DFT results

Within DFT (r2SCAN), an O vacancy with added H and OH near the interface of SiO2 on Si(001) (model 3) (1.8 Å into the amorphous SiO2 from interface 1) (remark: one site in one model; a lower structure may be missing; its depth differs with its charge; not checked against measurements) is found to have a binding energy (positive if bound) relative to a free H atom and a free OH radical (charge 0 before and after) of 7.06 eV, a binding energy (positive if bound) relative to a free H atom and a free OH radical (Fermi level at the VBM of Si) of 7.06 eV, a binding energy (positive if bound) relative to a free H atom and a free OH radical (Fermi level at mid-gap of Si) of 7.06 eV and a binding energy (positive if bound) relative to a free H atom and a free OH radical (Fermi level at the CBM of Si) of 7.06 eV.